{"compound": "P4/mbm Mo3B2(110) on R-3m RbTbSe2(10-14)", "method": "r2SCAN+rVV10", "shortest distance across the interface [Å]": 2.70, "interface dipole Δ [eV]": 2.11}
{"compound": "crystalline TaW on amorphous HfO2 with 7 O/nm² between them", "method": "r2SCAN with HSE06 band edges", "remark": "a learned potential made the glass; doubtful", "hole injection barrier [eV]": 3.684}